Computed values

With RPBE//rev-vdW-DF2, we obtain for the reaction Si3H8* + Cl* → SiH3SiH2SiH2* + HCl* on Si-terminated Mo3Si(110) precovered with 8.9 Cl per nm² (1.35 nm² cell) (remark: the layer rearranges into a higher form than its reference, and a lower one may exist; the barrier may be too high, as the path starts above the reactants' lowest state) a ΔE‡ from the separately adsorbed reactants of 4.95 eV.

With HSE06 on r²SCAN geometries, we obtain for a Ga atom (bonded to 5 O; 3.57 Å from the defect) at an O vacancy (charge +2; the missing O was bonded to 3 In; nearest metals In at 2.3 Å, In at 2.6 Å, Ga at 2.9 Å, In at 3.3 Å and Ga at 3.4 Å) in In-Ga-O in the amorphous phase (In:Ga at. ratio 2:1) (remark: such values missed their lab check; a learned potential made the glass) a ⁷¹Ga NMR quadrupolar coupling parameter C_Q of 15.2 MHz.